formula; symmetry; case; theory; remark; result
Mo_4/θ-TaN(0001)-Ta (clean surface, Ta-terminated); -; lowest-lying isomer found, unreacted with the support; r²SCAN+rVV10; "this method missed its lab check; the program warned about an electronic state; the slab's magnetism may be an artefact"; "energy per atom to break the cluster up completely into isolated adatoms on the surface 0.43 eV; detachment energy of one atom to an isolated adatom 0.71 eV; formation energy per atom relative to the bulk metal 0.58 eV; per-atom atomisation energy of the adsorbed cluster into gas-phase atoms, leaving the clean slab 5.41 eV; ΔE of fission into supported clusters of size 2 and 2 0.31 eV"
clean (-111)-oriented monoclinic HfO2 surface; -; "surface O atom (bonded to 3 Hf, and to Hf of the adsorbate; 0.4 Å below the adsorbate-free surface's top heavy atom) beside intact adsorbed Hf(NMe2)4, adsorption density 0.76 nm⁻²"; PBEsol ΔSCF on r²SCAN+rVV10 geometries; its lab check passed, but had no case like this; "E_B(O 1s) (adsorbate-free surface E_vac = 0, calibrated to one experimental line) 535.44 eV; oxygen 1s core-electron binding energy shift (ΔCEBE) from the same level in the substrate -0.21 eV"
CHOH(ads) → CH(ads) + OH(ads) on TaSi2(10-12) with Si termination; -; -; rev-vdW-DF2; -; "d_TS(C-O), breaking bond 1.96 Å; abs(ν_imag) at the TS, rigid slab 385 1/cm; net adsorbate charge at the transition state from Bader analysis -1.54 e; ZPE correction to the forward barrier -0.06 eV"
gaseous ZnCl2(C2H4); -; name: dichloro(ethylene)zinc; binary-encounter-Bethe (BEB) theory on Hartree-Fock orbitals with an ωB97M-V threshold; not checked against measurements; "k_ion (Maxwellian electrons, k_BT = 2 eV) 2.3e-16 m³/s; k_ion (Maxwellian electrons, k_BT = 3 eV) 2.3e-15 m³/s; k_ion (Maxwellian electrons, k_BT = 5 eV) 1.7e-14 m³/s; k_ion (Maxwellian electrons, k_BT = 10 eV) 9.1e-14 m³/s"
gaseous Mo(NtBu)(NMe2)2; -; name: (tert-butylimido)bis(dimethylamido)molybdenum; ωB97X-D3(BJ); a ground state's spin is unsure; "Hirshfeld charge of the molybdenum atom 0.42 e; sum of Hirshfeld atomic charges over the N-t-Bu ligand -0.20 e; net charge on each dimethylamido ligand from Hirshfeld population analysis -0.11 e"
O vacancy close to the interface between SiO2 and the underlying Si3N4; -; within a-Si3N4, 0.2 Å beyond interface 1, first shell of 2 Si; HSE06; "one site in one model; the defect moves or rebonds away from this site; this method missed its lab check"; isotropic 29Si hyperfine splitting constant of the atom bearing the most spin density, in the +1 charge state -1052.4 MHz
SiCl2OH adsorbed on Si-terminated Mo3Si(110); -; -; optB88-vdW//rev-vdW-DF2; the same calculation in rev-vdW-DF2 missed its lab check; reaction energy of formation from gaseous H2O, SiH4, HCl and H2 -3.83 eV
TiI4* → TiI3* + I* on the Si/Ti-terminated C54-TiSi2(131) surface (lattice parameters a < b < c); -; -; harmonic transition-state theory on optB88-vdW//rev-vdW-DF2; "the same calculation in rev-vdW-DF2 missed its lab check on barriers; the saddle has no imaginary mode on a rigid slab; it probably has a faster way to split"; "log10 of the rate constant of the forward reaction in s⁻¹ at 200 °C 12.5; log10 of the rate constant of the forward reaction in s⁻¹ at 300 °C 12.5; log10 of the rate constant of the forward reaction in s⁻¹ at 400 °C 12.5; log10(k_rev/s⁻¹) at 300 °C, per site at unit coverages 6.5; reactive sticking coefficient at 300 °C (log10) 0.0"
reaction ReOBr(g) → ReO(g) + Br(g); -; -; ωB97M-V//ωB97X-D3(BJ); "not checked against measurements; a ground state's spin is unsure; lacks the spin-orbit correction"; BDE(0 K) 4.00 eV
isolated neutral Al–W diatomic system; -; lowest-energy state found, zero impact parameter, as a function of c.m. collision energy; scalar-relativistic MP2; not checked against measurements; minimum internuclear distance at a collision energy of 300 eV 0.784 Å
single Rh atom on pristine α-Al2O3(0001); -; -; transition-state theory on rev-vdW-DF2 with r²SCAN+rVV10's prefactor; the same calculation in r2SCAN+rVV10 missed its lab check on barriers; "jump rate per path along the easiest diffusion direction at 25 °C 160000 s⁻¹; jump rate per path along the easiest diffusion direction at 100 °C 4.4e+06 s⁻¹; jump rate per path along the easiest diffusion direction at 250 °C 1.9e+08 s⁻¹; jump rate per path along the easiest diffusion direction at 400 °C 1.6e+09 s⁻¹"
Mo; Im-3m; free-standing 1.71 nm diameter [110] nanowire, 65 atoms per repeat, 300 K, current along the wire; RPBE on rescaled r²SCAN geometries; "not checked against measurements; the k-mesh may miscount a channel"; "ballistic conductance G_b with E_F shifted by -0.2 eV 12.0 G₀; ballistic conductance G_b with E_F shifted by -0.1 eV 15.7 G₀; ballistic conductance G_b with E_F shifted by +0.1 eV 15.2 G₀; ballistic conductance G_b with E_F shifted by +0.2 eV 15.3 G₀"
the gas-phase abstraction WBr5 + H → WBr4 + HBr; -; -; CCSD(T)//ωB97X-D3(BJ); "the same calculation in ωB97M-V missed its lab check on transition metals' reaction enthalpies; strong spin-orbit coupling is left out"; enthalpy of reaction at 298 K -178.4 kJ/mol
CsHgBr3; Pm-3m; r2SCAN structure; r²SCAN with spin–orbit coupling; without dispersion, so weakly bound layers or chains may lie too far apart; mean Fermi velocity v_F 4.97 ×10⁵ m/s
amorphous In-Ga-Zn oxide (In:Ga:Zn = 2:1:2); -; "O atom (bonded to 2 Ga and 1 Zn; 3.80 Å from the defect) at interstitial H (charge -1; as a hydroxyl; nearest metals Zn at 2.3 Å, Ga at 2.5 Å, Ga at 2.5 Å, Zn at 2.6 Å and Zn at 2.8 Å)"; r2SCAN; "such values missed their lab check; a learned potential made the glass; metals trap two of the electrons, and in HSE06 such forms are almost never as stable as charge +1"; "NQCC C_Q for ¹⁷O 5.29 MHz; asymmetry parameter of the nuclear quadrupole interaction 0.29"
aqueous oxidation of the Si-H bond of Si(AsH2)(SiH3)(OH)-H (a cluster model of silicon with arsenic) by HO2⁻; -; stepwise oxidation mechanism, 3 additional explicit waters, etchant concentration 1 mol/L; PBE0-D3(BJ)/SMD//B3LYP-D4; this method missed its lab check; "G_rel of the reactant complex (RC) at 25 °C, with the infinitely separated reactants set to zero -16.0 kJ/mol; relative Gibbs energy of TS1 (Si-O formation, 25 °C, separated reactants taken as zero) 22.7 kJ/mol; G_rel of the intermediate (adduct, 25 °C, separated reactants as reference) -4.1 kJ/mol; ΔG(TS2) vs. separated reactants (H–O forming, Si–H and O–O breaking, 25 °C) 48.0 kJ/mol; Gibbs energy ΔG of the post-reactive complex relative to the reactants at infinite separation (25 °C) -449.2 kJ/mol"
Si(100)-(2×1), with one OH and one H on each dimer, and every OH on the same side of the row; -; etch step (*Si)2(*SiH)Si(OH) + HF(g) → (*Si)(*SiH)SiF(OH) + *SiH (HF breaking the Si-Si back bond), 1.18 nm² cell; r²SCAN+rVV10; -; "zero-point energy contribution to the activation energy from the adsorbed state -0.15 eV; zero-point energy correction to the transition-state energy, relative to the separated reactants -0.05 eV; zero-point energy change upon adsorption prior to reaction 0.09 eV; ZPE correction to the reaction energy (separated reactants → product) 0.02 eV"
monoclinic ZrO2; P21/c; Pd on Zr's site, charge 0; r2SCAN; such values missed their lab check, which had only other elements; initial-state Zr 3d core-level binding energy shift relative to the pristine crystal for an atom 3.8 Å from the defect center -0.21 eV
amorphous In-Ga oxide (In:Ga = 1:1); -; "O atom (neighbours Ga at 1.83 Å (which has 3 O), In at 2.15 Å (5 O), In at 2.20 Å (6 O); 2.89 Å from the defect) at an O vacancy (charge +1; the missing O was bonded to 3 Ga; nearest metals Ga at 1.9 Å, Ga at 2.2 Å, Ga at 2.2 Å, Ga at 3.3 Å and In at 3.3 Å)"; HSE06 on r²SCAN geometries; "not checked against measurements; a learned potential made the glass; it may ionize in a larger cell; this form is never the stable one in HSE06"; "Fermi contact coupling A_iso of ¹⁷O -55.8 MHz; ¹⁷O hyperfine principal value (smallest in magnitude) -47.6 MHz; principal value of A(¹⁷O) with the second-largest magnitude -48.2 MHz; largest-magnitude ¹⁷O A-tensor principal component -71.6 MHz"
dried amorphous SiO2, with strained, exposed Si and 1.4 free OH per nm²; -; reaction O-H* + SiMe3(NMe2) → O-SiMe3* + HNMe2 (first ligand exchange), cell cross-section 1.45 nm² parallel to the surface; HSE06-D3(BJ)//r²SCAN+rVV10; "r2SCAN+rVV10 missed its lab check on barriers; a more strongly bound state lies off this path; one patch of a glass that a learned potential made"; "activation energy with respect to the adsorbed reactant 0.64 eV; max(E_j − E_i) over all states i and later states j of the reaction path, including the desorbed state 0.64 eV"
layered hexagonal Al0.67Sc0.33N alloyed with La (16.7% of the cation sublattice), flat layers imposed; -; Al24Sc16La8N48 SQS supercell, one configuration, coherent with wurtzite (0001) at -2% biaxial strain; r2SCAN; not checked against measurements; "a-axis lattice parameter 3.354 Å; lattice constant c 5.143 Å"
cyclo-CCCH2CH2CH(O)CHCH2CH2 adsorbed on Ir(211); -; -; rev-vdW-DF2; this method missed its lab check; formation energy E_f with respect to gaseous H2O, CH4 and H2 5.92 eV
pseudomorphic Co film on Rh(110); -; -; r²SCAN+rVV10; "this method missed its lab check on wetting; the slab's magnetism may be an artefact; two layers have merged into one denser, buckled layer; the reference is hcp Co, though this method puts fcc lower"; ΔE per atom for adding monolayer 3 from unstrained bulk metal -0.15 eV
SiO adsorbed on the Si-terminated (10-11) surface of hexagonal MoSi2; -; -; rev-vdW-DF2; this method missed its lab check; "E_ads (negative if bound) -2.71 eV; formation energy E_f with respect to gaseous H2O, SiH4 and H2 -1.40 eV"
atomic oxygen adsorbed on the Al–Co-terminated (110) surface of CoAl; -; O coverage 1.5 atoms/nm², lowest-energy site; rev-vdW-DF2; -; "height h of O above the top atoms of the bare surface 1.02 Å; shortest O–Al distance 1.82 Å; shortest O–Co distance 1.95 Å; q_Bader(O) -1.44 e"
thermal ALD of Al3Ta on Al-terminated Al3Ta(110) from TaCp(CO)4, then Al(CH3CH(CH2)CH3)3; -; doses: 10 Pa for 2 s then 100 Pa for 10 s, with 5 s purges; a mean-field microkinetic model on rev-vdW-DF2 (worse than guessing on published processes); "this model missed its lab check; the model has no sink for the precursor's carbon, so any that stays limits growth; saturation is unsure, as dense layers rebuild the surface; the cycles deposit an excess of the co-reactant's metal, with solid Al4C3 favoured; the co-reactant alone keeps depositing its own metal"; "net Al deposition per ALD cycle at 300 °C 6200 atoms/nm²; net Ta deposition per ALD cycle at 300 °C 0.00 atoms/nm²"
CaF2 (111) surface; -; ligand transfer F* + Al(CH3)3 → CH3* + AlF(CH3)2, which hands CH3 to a top Ca atom (originally bonded to 7 F), simulation cell with a 1.52 nm² cross-section parallel to the surface; r²SCAN+rVV10; "this method missed its lab check on barriers; no saddle was found; the barrier may be largely the molecule's release from another site; the ligand ends on another atom"; reaction barrier with respect to the adsorbed reactant 2.67 eV
gas-phase conversion of MoO2Br2 to MoO2(NH2NH)Br via protonolysis by N2H4 with release of HBr; -; -; PBE0-D3(BJ)//ωB97X-D3(BJ); the same calculation in ωB97M-V missed its lab check on activation energies; enthalpy of the singlet transition state for step 1 of 2 relative to the separated reactants at 298 K -4.3 kJ/mol
low-density amorphous structure of InGaZnO4 at 4.75 grams per cubic centimetre; -; "In atom (with a share of the trapped electrons; neighbours O at 2.12, 2.18 and 2.18 Å; nearest metal Zn at 2.49 Å; 4.74 Å from the defect) at interstitial H (charge -1; as a hydroxyl; nearest metals Zn at 2.4 Å, In at 2.7 Å, In at 2.8 Å, Zn at 2.9 Å and In at 2.9 Å)"; r2SCAN; "a learned potential made the glass; metals trap two of the electrons, and in HSE06 such forms are almost never as stable as charge +1; includes a lasting rearrangement of the glass"; gain ΔN_s in sphere-integrated s-state occupation, referenced to the same atom in the defect-free system 0.20
Si (Fd-3m) with In on 1.85% of the Si sites (9.2×10²⁰ cm⁻³); -; periodic array of neutral dopants, at the undoped r2SCAN lattice, no spin-orbit coupling; r2SCAN; "not checked against measurements; one dopant per cell can't show mixed charge states"; number of valence-band holes per acceptor 1
amorphous In-Ga-Zn oxide (In:Ga:Zn = 4:1:1); -; "O atom (bonded to 3 In; 3.60 Å from the defect) at interstitial H (charge -1; as a hydroxyl; nearest metals In at 2.3 Å, Zn at 2.4 Å, In at 2.6 Å, In at 2.7 Å and In at 3.4 Å)"; HSE06 on r²SCAN geometries; "such values missed their lab check; a learned potential made the glass; it may ionize in a larger cell; metals trap two of the electrons, and in HSE06 such forms are almost never as stable as charge +1; includes a lasting rearrangement of the glass"; NQCC C_Q for ¹⁷O 5.91 MHz
Cu in place of one Ti atom 4.2 Å below the Al-terminated γ-TiAl(110) surface; -; indices of the four-atom cell; RPBE on rescaled rev-vdW-DF2 geometries; the same calculation in rev-vdW-DF2 missed its lab check on pure metals; energy to replace one titanium atom with copper using the elemental solids as reservoirs 0.49 eV